## Mg-Rh-Zn compound MgRhZn [Imma, no. 74]
DFT-r2SCAN results
interband ε2 (3 eV): 9.0
interband ε2 (5 eV): 5.7